Simulation summary

amorphous In-Ga-Zn oxide (In:Ga:Zn = 1:2:1), In atom (bonded to 5 O at 2.04 to 2.28 Å), defect-free, quenched sample 3 by LAK on r2SCAN geometries (remark: such values missed their lab check, which had only other elements; a learned potential made the glass) → quadrupole coupling C_Q of ¹¹⁵In 250 MHz
InGaZnO4 (amorphous, low density, 4.75 g/cm³), In atom (bonded to 5 O at 1.99 to 2.37 Å), pristine, quenched model 4 by r²SCAN (remark: such values missed their lab check, which had only other elements; a learned potential made the glass) → quadrupole coupling C_Q of ¹¹⁵In -244 MHz, field-gradient asymmetry η 0.53
a-In–Ga–Zn–O with cation ratio In:Ga:Zn = 1:4:1, In atom (bonded to 6 O; 3.96 Å from the defect) at an O vacancy holding one H (charge +1; as H on metal; the missing O was bonded to 1 In and 2 Ga; nearest metals Ga at 1.7 Å, Ga at 1.9 Å, In at 2.2 Å, Ga at 3.4 Å and In at 3.4 Å) by HSE06 on r2SCAN geometries (remark: such values missed their lab check, which had only other elements; a learned potential made the glass) → quadrupole coupling C_Q of ¹¹⁵In -137 MHz
In-Zn-O in the amorphous phase (In:Zn at. ratio 5:1), In atom (bonded to 6 O at 2.09 to 2.41 Å), pristine, quenched model 1 by r²SCAN (remark: such values missed their lab check, which had only other elements; a learned potential made the glass; the sign means little, as η is near 1) → quadrupole coupling C_Q of ¹¹⁵In -185 MHz, field-gradient asymmetry η 0.94